{"formula": "freestanding (101)-oriented ZrO2 thin film 12 cation layers thick, cut from the ferroelectric orthorhombic Pca2_1 phase", "case": "polar axis c, with 3 H2O taken up on each face and 1 × (H⁺ taken off on the positive face and H⁺ added on the negative face) per 37 Å² cell", "xc": "one-shot HSE06 on r²SCAN+rVV10 orbitals and geometries", "remark": "not checked against measurements; sensitive to the arrangement of H; the k-mesh can miss a band edge", "ionisation energy (polarization's positive face) [eV]": 6.27, "ionisation energy (polarization's negative face) [eV]": 6.13, "electron affinity (polarization's positive face) [eV]": 0.89, "electron affinity (polarization's negative face) [eV]": 0.75, "theoretical band gap (counting any surface states) [eV]": 5.4}
{"formula": "a free-standing (101) film of 6 cation layers cut from tetragonal (P42/nmc) Hf0.5Zr0.5O2", "case": "indexed on a 3.6 × 3.6 × 5.2 Å cell, Hf and Zr in alternate planes, bare, doped with 2 N for O and 1 O vacancy per 45 Å² cell, dopants in the middle layers", "xc": "one-shot HSE06 on r²SCAN+rVV10 orbitals and geometries", "remark": "not checked against measurements; the doped film is only metastable; the k-mesh can miss a band edge", "ionisation energy (face with the higher vacuum level) [eV]": 7.38, "ionisation energy (face with the lower vacuum level) [eV]": 6.88, "electron affinity (face with the higher vacuum level) [eV]": 2.66, "electron affinity (face with the lower vacuum level) [eV]": 2.17, "theoretical band gap (counting any surface states) [eV]": 4.7}
{"formula": "a free-standing (100) film of 6 cation layers cut from monoclinic (P21/c) HfO2", "case": "with 1 × (O replaced by NH) on each face per 27 Å² cell", "xc": "one-shot HSE06 on r²SCAN+rVV10 orbitals and geometries", "remark": "not checked against measurements; sensitive to the arrangement of H; the k-mesh can miss a band edge", "ionisation energy (mean of both faces) [eV]": 6.84, "electron affinity (mean of both faces) [eV]": 1.59, "theoretical band gap (counting any surface states) [eV]": 5.2}